crystal; symmetry; method; ΔH_f [eV atom⁻¹]
CoSn2; I4/mcm; r2SCAN; 0.11